Calculated properties

| formula | symmetry | theory | result |
|---|---|---|---|
| monoclinic Ni₆CuZn₂ | C2/m | r²SCAN | EFG tensor eigenvalue V_zz for Cu -1.89 ×10²¹ V/m²; η of the EFG at Cu 0.45; absolute value of the nuclear quadrupole coupling constant of copper 10.1 MHz; highest NQR transition frequency for Cu 5.20 MHz; EFG tensor eigenvalue V_zz for Zn -0.78 ×10²¹ V/m²; η of the EFG at Zn 0.05 |
| tetragonal Hf₄PdGa | P4/mcc | r²SCAN | EFG tensor eigenvalue V_zz for Hf 9.45 ×10²¹ V/m²; η of the EFG at Hf 0.29; absolute value of the nuclear quadrupole coupling constant of hafnium 770 MHz; highest NQR transition frequency for Hf 164 MHz; EFG tensor eigenvalue V_zz for Pd -5.76 ×10²¹ V/m²; η of the EFG at Pd 0.00 |
| FrCuNpTe3 | Cmcm | r2SCAN+rVV10 | EFG tensor eigenvalue V_zz for Fr 11.9 ×10²¹ V/m²; η of the EFG at Fr 0.74; EFG tensor eigenvalue V_zz for Cu -0.67 ×10²¹ V/m²; η of the EFG at Cu 0.02; absolute value of the nuclear quadrupole coupling constant of copper 3.54 MHz; highest NQR transition frequency for Cu 1.77 MHz |
| BaEr2NiO5 | Immm | r2SCAN+U | EFG tensor eigenvalue V_zz for Ba -11.5 ×10²¹ V/m²; η of the EFG at Ba 0.69; absolute value of the nuclear quadrupole coupling constant of barium 65.4 MHz; highest NQR transition frequency for Ba 35.2 MHz; EFG tensor eigenvalue V_zz for Ni -13.6 ×10²¹ V/m²; η of the EFG at Ni 0.04 |
| monoclinic HfZr₂Ni₃PdAs₄ | Pm | r²SCAN | EFG tensor eigenvalue V_zz for Hf -13.1 ×10²¹ V/m²; η of the EFG at Hf 1; absolute value of the nuclear quadrupole coupling constant of hafnium 1067 MHz; highest NQR transition frequency for Hf 204 MHz |
| rhombohedral SrAgAuIn | R3m | r²SCAN | EFG tensor eigenvalue V_zz for Sr -3.37 ×10²¹ V/m²; η of the EFG at Sr 0.00; absolute value of the nuclear quadrupole coupling constant of strontium 24.9 MHz; highest NQR transition frequency for Sr 4.15 MHz; EFG tensor eigenvalue V_zz for Ag 11.2 ×10²¹ V/m²; η of the EFG at Ag 0.00 |
| tetragonal MoPd₃Pt₄ | I4/mmm | r²SCAN | EFG tensor eigenvalue V_zz for Mo -1.52 ×10²¹ V/m²; η of the EFG at Mo 0.00; absolute value of the nuclear quadrupole coupling constant of molybdenum 0.808 MHz; highest NQR transition frequency for Mo 0.243 MHz |
| tetragonal Zr₅TiAu₂ | P-4m2 | r²SCAN | EFG tensor eigenvalue V_zz for Ti 0.79 ×10²¹ V/m²; η of the EFG at Ti 0.00; absolute value of the nuclear quadrupole coupling constant of titanium 4.70 MHz; highest NQR transition frequency for Ti 1.01 MHz |